Computed values

[HSE06 on r2SCAN geometries] TiC [Fm-3m], Cu migration by the vacancy mechanism, on Ti's site, paired with a vacancy of Ti (remark: not checked against measurements; a lower path may be missing; activation energies built on it missed their lab check): upper limit on the migration energy for diffusion in all three dimensions = 4.57 eV